bare Ni(111), ordered monolayer of the carboxylic acid C5H10O2 (R-COOH → RCOO* + ½ H2, R = butyl), 3.85 molecules per nm², 1 per cell | r²SCAN+rVV10 on rev-vdW-DF2 geometries (remark: not checked against measurements) | energy of reaction per attached molecule starting from the unfunctionalised substrate and the gas (negative if downhill) -1.47 eV | substrate work function before coating 5.01 eV
pristine Pt(111), ordered monolayer of the thiol C10H5F17S (R-SH → RS* + ½ H2, R = 1H,1H,2H,2H-perfluorodecyl), 2.5 molecules per nm², 1 per cell | r²SCAN+rVV10 on rev-vdW-DF2 geometries (remark: not checked against measurements) | energy of reaction per attached molecule starting from the unfunctionalised substrate and the gas (negative if downhill) -2.72 eV | substrate work function before coating 5.84 eV
hydroxylated (0001) surface of α-Al2O3 with a bridging OH coverage of 15.3 per nm², ordered monolayer of the silanetriol C11H27NO3Si (O-H* + R-Si(OH)3 → O-Si(OH)2R* + H2O, R = 11-aminoundecyl), 3.41 molecules per nm², 2 per cell | BEEF-vdW on rev-vdW-DF2 geometries (remark: not checked against measurements; the silanes aren't cross-linked) | energy of reaction per attached molecule starting from the unfunctionalised substrate and the gas (negative if downhill) -0.74 eV
pristine Cu(100), ordered monolayer of the phosphonic acid C11H23O3P (R-PO(OH)2 → RPO3H* + ½ H2, R = undec-10-enyl), 4.51 molecules per nm², 2 per cell | r²SCAN+rVV10 on rev-vdW-DF2 geometries (remark: not checked against measurements) | energy of reaction per attached molecule starting from the unfunctionalised substrate and the gas (negative if downhill) -2.88 eV | substrate work function before coating 4.65 eV
bare NiAl(110), ordered monolayer of the thiol C7H8S (R-SH → RS* + ½ H2, R = benzyl), 4.33 molecules per nm², 2 per cell | r²SCAN+rVV10 on rev-vdW-DF2 geometries (remark: not checked against measurements) | energy of reaction per attached molecule starting from the unfunctionalised substrate and the gas (negative if downhill) -1.69 eV | substrate work function before coating 4.86 eV
bare AlN(10-10) surface, ordered monolayer of the thiol C12H10S (R-SH → RS* + H*, R = biphenyl-4-yl, H* on a surface anion), 3.24 molecules per nm², 1 per cell | BEEF-vdW on rev-vdW-DF2 geometries (remark: not checked against measurements) | energy of reaction per attached molecule starting from the unfunctionalised substrate and the gas (negative if downhill) -3.36 eV
pristine Pd(111), ordered monolayer of the amine C12H27N (R-NH2 → RNH2*, R = dodecyl), 5.09 molecules per nm², 1 per cell | r²SCAN+rVV10 on rev-vdW-DF2 geometries (remark: not checked against measurements; r2SCAN+rVV10's magnetism here may be an artefact) | energy of reaction per attached molecule starting from the unfunctionalised substrate and the gas (negative if downhill) -1.83 eV | substrate work function before coating 5.34 eV
uncovered (0001) surface of the hexagonal phase of La2O3, ordered monolayer of the sulfonic acid C4H10O3S (R-SO3H → RSO3* + H*, R = butyl, H* on a surface anion), 2.99 molecules per nm², 2 per cell | r²SCAN+rVV10 on rev-vdW-DF2 geometries (remark: not checked against measurements; includes a rearrangement of the surface) | energy of reaction per attached molecule starting from the unfunctionalised substrate and the gas (negative if downhill) -3.13 eV
ZrO2(001) (monoclinic, clean surface), ordered monolayer of the carboxylic acid C19H38O2 (R-COOH → RCOO* + H*, R = octadecyl, H* on a surface anion), 2.48 molecules per nm², 2 per cell | BEEF-vdW on rev-vdW-DF2 geometries (remark: not checked against measurements; the surface may rebuild to a lower form; includes a rearrangement of the surface) | energy of reaction per attached molecule starting from the unfunctionalised substrate and the gas (negative if downhill) -2.80 eV
pristine Ru(10-10), ordered monolayer of the amine C6H7N (R-NH2 → RNH2*, R = phenyl), 3.49 molecules per nm², 2 per cell | rev-vdW-DF2 (remark: not checked against measurements; a ring has leant over, and binds through its carbons) | energy of reaction per attached molecule starting from the unfunctionalised substrate and the gas (negative if downhill) -1.70 eV | areal reaction energy ΔE/A (uncoated surface and gas as reference, ΔE < 0 favorable) -5.9 eV/nm²
bare Al(111), ordered monolayer of the thiol C11H24OS (R-SH → RS* + ½ H2, R = 11-hydroxyundecyl), 3.63 molecules per nm², 1 per cell | BEEF-vdW on rev-vdW-DF2 geometries (remark: not checked against measurements; a thicker slab binds a little more weakly) | energy of reaction per attached molecule starting from the unfunctionalised substrate and the gas (negative if downhill) -1.90 eV
pristine Au(111), ordered monolayer of the alkyne C12H5F17 (R-C≡CH → RCC* + ½ H2, R = 1H,1H,2H,2H-perfluorodecyl), 3.43 molecules per nm², 1 per cell | BEEF-vdW on rev-vdW-DF2 geometries (remark: not checked against measurements; without the herringbone reconstruction) | energy of reaction per attached molecule starting from the unfunctionalised substrate and the gas (negative if downhill) -0.26 eV | substrate work function before coating 5.37 eV
pristine Ir(111), ordered monolayer of the carboxylic acid C9H18O2 (R-COOH → RCOO* + ½ H2, R = octyl), 4.49 molecules per nm², 2 per cell | optB88-vdW on rev-vdW-DF2 geometries (remark: not checked against measurements; a thicker slab probably binds a little more strongly) | energy of reaction per attached molecule starting from the unfunctionalised substrate and the gas (negative if downhill) -1.67 eV
hydroxylated rutile SnO2(110), with 4.7 terminal OH and 4.7 bridging OH per nm², ordered monolayer of the aminosilane C22H49NSi (O-H* + R-SiMe2(NMe2) → O-SiMe2R* + HNMe2, R = octadecyl), 3.11 molecules per nm², 2 per cell | optB88-vdW on rev-vdW-DF2 geometries (remark: not checked against measurements; sensitive to the slab's thickness) | energy of reaction per attached molecule starting from the unfunctionalised substrate and the gas (negative if downhill) -2.37 eV
bare wurtzite ZnO(10-10), ordered monolayer of the thiol C12H23F3S (R-SH → RS* + H*, R = 12,12,12-trifluorododecyl, H* on a surface anion), 2.39 molecules per nm², 2 per cell | BEEF-vdW on rev-vdW-DF2 geometries (remark: not checked against measurements) | energy of reaction per attached molecule starting from the unfunctionalised substrate and the gas (negative if downhill) -2.57 eV
bare GaN(10-10) surface, ordered monolayer of the phosphonic acid C12H24F3O3P (R-PO(OH)2 → RPO3H* + H*, R = 12,12,12-trifluorododecyl, H* on a surface anion), 4.06 molecules per nm², 2 per cell | r²SCAN+rVV10 on rev-vdW-DF2 geometries (remark: not checked against measurements; protons moved, so the layer isn't quite the equation's product) | energy of reaction per attached molecule starting from the unfunctionalised substrate and the gas (negative if downhill) -5.54 eV
bare Ta(110), ordered monolayer of the alkyne C14H26 (R-C≡CH → RCC* + ½ H2, R = dodecyl), 5.21 molecules per nm², 2 per cell | optB88-vdW on rev-vdW-DF2 geometries (remark: not checked against measurements) | energy of reaction per attached molecule starting from the unfunctionalised substrate and the gas (negative if downhill) -5.00 eV
pristine Ag(111), ordered monolayer of the carboxylic acid C12H25NO2 (R-COOH → RCOO* + ½ H2, R = 11-aminoundecyl), 5.56 molecules per nm², 2 per cell | BEEF-vdW on rev-vdW-DF2 geometries (remark: not checked against measurements) | energy of reaction per attached molecule starting from the unfunctionalised substrate and the gas (negative if downhill) -0.61 eV | substrate work function before coating 4.65 eV
bare tetragonal SrTiO3(001), TiO2-ended, ordered monolayer of the phosphonic acid C8H19O3P (R-PO(OH)2 → RPO3H* + H*, R = octyl, H* on a surface anion), 2.2 molecules per nm², 2 per cell | r²SCAN+rVV10 on rev-vdW-DF2 geometries (remark: not checked against measurements) | energy of reaction per attached molecule starting from the unfunctionalised substrate and the gas (negative if downhill) -3.87 eV
bare RuO2(110) surface, ordered monolayer of the amine C4H11N (R-NH2 → RNH2*, R = butyl), 2.55 molecules per nm², 1 per cell | rev-vdW-DF2 (remark: not checked against measurements; r2SCAN+rVV10's magnetism here may be an artefact; without spin, though the layer may be magnetic) | energy of reaction per attached molecule starting from the unfunctionalised substrate and the gas (negative if downhill) -2.42 eV | areal reaction energy ΔE/A (uncoated surface and gas as reference, ΔE < 0 favorable) -6.2 eV/nm²
clean rutile GeO2(110), ordered monolayer of the phosphonic acid C4H11O3P (R-PO(OH)2 → RPO3H* + H*, R = butyl, H* on a surface anion), 4.2 molecules per nm², 3 per cell | rev-vdW-DF2 (remark: not checked against measurements; sensitive to the slab's thickness; not every molecule is bonded to the surface; protons moved, so the layer isn't quite the equation's product) | energy of reaction per attached molecule starting from the unfunctionalised substrate and the gas (negative if downhill) -2.64 eV | areal reaction energy ΔE/A (uncoated surface and gas as reference, ΔE < 0 favorable) -11.1 eV/nm²
pristine W(110), ordered monolayer of the carboxylic acid C19H38O2 (R-COOH → RCOO* + ½ H2, R = octadecyl), 4.72 molecules per nm², 1 per cell | r²SCAN+rVV10 on rev-vdW-DF2 geometries (remark: not checked against measurements; a carboxylate has bent over, and binds through its carbon too) | energy of reaction per attached molecule starting from the unfunctionalised substrate and the gas (negative if downhill) -3.84 eV
bare rutile TiO2(110), ordered monolayer of the phosphonic acid C11H23O3P (R-PO(OH)2 → RPO3H* + H*, R = undec-10-enyl, H* on a surface anion), 5.23 molecules per nm², 2 per cell | rev-vdW-DF2 (remark: not checked against measurements; sensitive to the slab's thickness; not every molecule is bonded to the surface; protons moved, so the layer isn't quite the equation's product) | energy of reaction per attached molecule starting from the unfunctionalised substrate and the gas (negative if downhill) -2.65 eV | areal reaction energy ΔE/A (uncoated surface and gas as reference, ΔE < 0 favorable) -13.8 eV/nm²
bare MgO(100), ordered monolayer of the sulfonic acid C8H18O3S (R-SO3H → RSO3* + H*, R = octyl, H* on a surface anion), 4.55 molecules per nm², 2 per cell | optB88-vdW on rev-vdW-DF2 geometries (remark: not checked against measurements) | energy of reaction per attached molecule starting from the unfunctionalised substrate and the gas (negative if downhill) -2.99 eV